Calculated properties

According to r2SCAN meta-GGA, gallium(III) phosphate [I-4] has a shear modulus (Hill average) of 20.24 GPa, a Young's modulus (Hill average) of 48.77 GPa, an elastic constant C11 of 62.69 GPa, an elastic constant C12 of -10.16 GPa and an elastic constant C13 of 23.41 GPa.
According to MACE-MPA-0 (machine-learned potential), half-Heusler NiScSb has a shear modulus (Hill average) of 66.50 GPa, a Young's modulus (Hill average) of 168.3 GPa, an elastic constant C11 of 208.5 GPa, an elastic constant C12 of 75.07 GPa, an elastic constant C44 of 66.38 GPa and a Poisson's ratio (Hill average) of 0.265.
At the SevenNet-l3i5 (machine-learned potential) level, Hg3Se2Te [Imm2] shows a shear modulus (Hill average) of 11.86 GPa, a Young's modulus (Hill average) of 32.38 GPa, a Poisson's ratio (Hill average) of 0.364, a longitudinal speed of sound in a polycrystal of 2.729 km/s, a transverse speed of sound in a polycrystal of 1.260 km/s and an elastic Debye temperature of 131.9 K.
At the DFT (PBE) level, cubic lead titanium oxide (constrained to the BaTiO3 lattice) shows a shear modulus (Hill average) of 81.09 GPa, a Young's modulus (Hill average) of 205.2 GPa, an elastic constant C11 of 231.9 GPa, an elastic constant C12 of 102.9 GPa and an elastic constant C44 of 94.49 GPa. Measurements on unstrained PbTiO3 (P4mm) find a Young's modulus of 81 GPa (298 K). Measurements on unstrained PbTiO3 (cubic paraelectric, Pm-3m) find a C11 of 234 GPa (783 K) and a C44 of 62 GPa (783 K).
At the MACE-MPA-0 (machine-learned potential) level, AuAlO2 [R-3m] shows a shear modulus (Hill average) of 72.19 GPa, a Young's modulus (Hill average) of 189.1 GPa, an elastic constant C11 of 270.8 GPa, an elastic constant C12 of 103.5 GPa, an elastic constant C13 of 85.46 GPa and an elastic constant C33 of 418.0 GPa.
According to SevenNet-0 (machine-learned potential), NiCo2Ru3 [P-3m1] has a shear modulus (Hill average) of 40.03 GPa, a Young's modulus (Hill average) of 113.9 GPa, an elastic constant C11 of 325.3 GPa, an elastic constant C12 of 218.3 GPa, an elastic constant C13 of 190.3 GPa and an elastic constant C33 of 352.1 GPa.
At the PBE+D3(BJ) level, Mg2PI [R3m] (constrained to the Mg2PBr lattice) shows a shear modulus (Hill average) of 12.13 GPa, a Young's modulus (Hill average) of 33.33 GPa, an elastic constant C11 of 77.74 GPa, an elastic constant C12 of 49.69 GPa and an elastic constant C13 of 22.52 GPa.
At the CHGNet 0.3.0 (machine-learned potential) level, barium iron tantalate [P4/mmm] (remark: not the ground state) shows a shear modulus (Hill average) of 65.59 GPa, a Young's modulus (Hill average) of 167.7 GPa, an elastic constant C11 of 257.5 GPa, an elastic constant C12 of 92.60 GPa, an elastic constant C13 of 77.57 GPa and an elastic constant C33 of 160.1 GPa.
According to PET-OMat-S (machine-learned potential), AlScPAs [Cc] has a shear modulus (Hill average) of 15.76 GPa, a Young's modulus (Hill average) of 43.69 GPa, a Poisson's ratio (Hill average) of 0.386, a longitudinal speed of sound in a polycrystal of 5.332 km/s, a transverse speed of sound in a polycrystal of 2.299 km/s and an elastic Debye temperature of 265.4 K.
According to Stillinger-Weber (force field), Hg5STe4 [R3m] has a shear modulus (Hill average) of 15.48 GPa, a Young's modulus (Hill average) of 41.79 GPa, an elastic constant C11 of 69.23 GPa, an elastic constant C12 of 36.69 GPa, an elastic constant C13 of 33.42 GPa and an elastic constant C33 of 71.71 GPa.
At the PET-OMat-S (machine-learned potential) level, Co3Rh3MoTi [P4mm] shows a shear modulus (Hill average) of 126.6 GPa, a Young's modulus (Hill average) of 318.6 GPa, an elastic constant C11 of 334.3 GPa, an elastic constant C12 of 166.8 GPa, an elastic constant C13 of 160.7 GPa and an elastic constant C33 of 332.5 GPa.
At the DFT-LDA level, beta-mercury(II) sulfide shows a shear modulus (Hill average) of 15.89 GPa, a Young's modulus (Hill average) of 44.18 GPa, an elastic constant C11 of 77.99 GPa, an elastic constant C12 of 61.49 GPa, an elastic constant C44 of 24.60 GPa and a Poisson's ratio (Hill average) of 0.390. Measurements on it find a C11 of 81.3 GPa (cubic), a C12 of 62.2 GPa (cubic) and a C44 of 26.4 GPa (cubic).
According to SevenNet-l3i5 (machine-learned potential), Cd2FeDy4Li [R-3m] has a shear modulus (Hill average) of 11.02 GPa, a Young's modulus (Hill average) of 30.46 GPa, an elastic constant C11 of 59.74 GPa, an elastic constant C12 of 43.80 GPa, an elastic constant C13 of 26.35 GPa and an elastic constant C33 of 76.21 GPa.
At the SevenNet-l3i5 (machine-learned potential) level, CuInO [C2/m] shows a shear modulus (Hill average) of 10.55 GPa and a Young's modulus (Hill average) of 29.90 GPa.
According to SevenNet-0 (machine-learned potential), Mn3SeTe2 [Imm2] has a shear modulus (Hill average) of 9.14 GPa and a Young's modulus (Hill average) of 25.69 GPa.
At the PET-OMat-S (machine-learned potential) level, YPt2Ga2 [I4/mmm] shows a shear modulus (Hill average) of 38.34 GPa, a Young's modulus (Hill average) of 103.6 GPa, an elastic constant C11 of 137.0 GPa, an elastic constant C12 of 102.8 GPa, an elastic constant C13 of 95.14 GPa and an elastic constant C33 of 192.2 GPa.
According to PET-OMAD-S (machine-learned potential), Ga2In2N3Sb [Amm2] has a shear modulus (Hill average) of 29.65 GPa, a Young's modulus (Hill average) of 79.02 GPa, a Poisson's ratio (Hill average) of 0.333, a longitudinal speed of sound in a polycrystal of 4.302 km/s, a transverse speed of sound in a polycrystal of 2.155 km/s and an elastic Debye temperature of 278.1 K.
At the MACE-MPA-0 (machine-learned potential) level, Ni2CuO3 [Cmcm] (remark: doubtful: it relaxed to a cell whose proportions differ from the given one's by over 8%) shows a shear modulus (Hill average) of 82.47 GPa, a Young's modulus (Hill average) of 217.1 GPa, a highest zone-centre vibration of the computed cell of 414.2 cm⁻¹, an energy relative to the Cmmm order of 2.884 meV/atom, a Poisson's ratio (Hill average) of 0.317 and a longitudinal speed of sound in a polycrystal of 6.794 km/s.
At the PET-MAD-S 1.6 (machine-learned potential) level, Mo3W [Pmma] shows a shear modulus (Hill average) of 104.3 GPa and a Young's modulus (Hill average) of 265.0 GPa.
According to GFN1-xTB (tight binding), SnSi3 [P-4m2] has a shear modulus (Hill average) of 32.66 GPa, a Young's modulus (Hill average) of 86.29 GPa, an elastic constant C11 of 128.2 GPa, an elastic constant C12 of 44.89 GPa, an elastic constant C13 of 65.03 GPa and an elastic constant C33 of 116.8 GPa.
According to MACE-MPA-0 (machine-learned potential), Ni8PtRu3 [C2/m] has a shear modulus (Hill average) of 95.61 GPa and a Young's modulus (Hill average) of 252.1 GPa.
According to DFT (PBE), CuAu-I ordered GaInAs2 [P-4m2] has a shear modulus (Hill average) of 30.55 GPa, a Young's modulus (Hill average) of 77.04 GPa, an elastic constant C11 of 97.03 GPa, an elastic constant C12 of 23.65 GPa, an elastic constant C13 of 39.49 GPa and an elastic constant C33 of 84.08 GPa.
At the PET-OMAD-S+D3(BJ) (machine-learned potential) level, In4AlAs2Sb3 [R3m] shows a shear modulus (Hill average) of 21.69 GPa and a Young's modulus (Hill average) of 57.12 GPa.
According to PET-MAD-S 1.6 (machine-learned potential), Pb2SbBr [P4/mmm] has a shear modulus (Hill average) of 6.87 GPa, a Young's modulus (Hill average) of 19.45 GPa, an elastic constant C11 of 48.25 GPa, an elastic constant C12 of 43.37 GPa, an elastic constant C13 of 20.45 GPa and an elastic constant C33 of 86.29 GPa.